DFT results

DFT-r2SCAN gives a N_O center (site 4 of 4) in SnSi3O8 [P2/m] (6.25% N-doped) a net spin magnetisation per cell of 1 μB and a largest local spin magnetic moment μ_spin of 0.592 μB.
DFT-PBEsol gives a P_O center (next to 2 Ti) in tetragonal TiPbO3 (4.17% P doping, +2% biaxial strain in the (001) plane) a net spin magnetisation per cell of 1 μB and a largest local spin magnetic moment μ_spin of 0.259 μB.
DFT-r2SCAN predicts that Pb substituting for Sn in CuSnF6 [P-1] (1 in 4) has a net spin magnetisation per cell of 4 μB and a largest local spin magnetic moment μ_spin of 0.842 μB.
DFT (LDA) predicts that a Si_As center in proustite Ag3AsS3 (1 of 4 replaced) (remark: doubtful: the moment doesn't fit the electron count, so bands are partly filled on this k-mesh) has a net spin magnetisation per cell of 0.849 μB and a largest local spin magnetic moment μ_spin of 0.233 μB.
r2SCAN+rVV10 gives a neutral Ti vacancy in β-TiCl3 [P63/mcm] (24-atom cell) a net spin magnetisation per cell of 0.067 μB and a largest local spin magnetic moment μ_spin of 0.051 μB.
r2SCAN+D3(BJ) predicts that a neutral V_P center in α-Sr3P2O8 [R-3m] (cell size N_atoms = 52) has a net spin magnetisation per cell of 1 μB and a largest local spin magnetic moment μ_spin of 0.465 μB.
DFT-PBE gives a Ge_Ga center (site 3 of 5) in AlGa5P3Sb3 [P3m1] (5% Ge-doped) (remark: doubtful: the moment doesn't fit the electron count, so bands are partly filled on this k-mesh) a net spin magnetisation per cell of 0.553 μB and a largest local spin magnetic moment μ_spin of 0.061 μB.
PBE+D3 gives a neutral F_i center in CdLi4Na2Cl8 [I4/mmm] (cell size N_atoms = 30) (remark: doubtful) a net spin magnetisation per cell of 0.333 μB and a largest local spin magnetic moment μ_spin of 0.154 μB.